Calculated properties

crystal & symmetry & case & method & remark & result \\
\hline
Zr3MoSi2 & Pmc21 & Cr substituting for Mo, 1 in 4 & HSE06 hybrid DFT & - & density of states within about 0.4 eV of the Fermi level 0.461 states/eV per atom; spin polarisation near the Fermi level 0.45 %; net spin moment of the cell 0.114 μB; largest spin moment on one atom 3.419 μB \\
Ta4ZrC5 & I4/mmm, tetragonal & W at the Ta position (site 2 of 2), sublattice concentration 1/20 & SCAN+rVV10 & - & density of states within about 0.4 eV of the Fermi level 0.286 states/eV per atom \\
Ni4AgIn & F-43m & neutral In vacancy, 24-atom cell & DFT (PBEsol) & not the ground state; doubtful & density of states within about 0.4 eV of the Fermi level 1.116 states/eV per atom \\
Bi3Se3O & P6_3/m, hexagonal & Cl at the O position, sublattice concentration 1/4 & r2SCAN meta-GGA & doubtful & density of states within about 0.4 eV of the Fermi level 0.281 states/eV per atom \\